Task: estimate the r²SCAN+rVV10//rev-vdW-DF2 result for the H*-assisted removal of one ligand from Ru(acac)2* as Hacac* to leave Ru(acac)* on Ru(101̄1) (Hacac: acetylacetone (enol), acac: acetylacetonate) (remark: this method puts whole depositions too far uphill; close to its periodic image, so may depend on the cell's size).
Answer: reaction energy (each species adsorbed separately) 0.34 eV

Task: estimate the rev-vdW-DF2 result for the conversion of adsorbed SiH₄ and adsorbed iodine into adsorbed SiH₃ and adsorbed HI on Mo(111) (remark: not checked against measurements).
Answer: reaction energy (each species adsorbed separately) 0.62 eV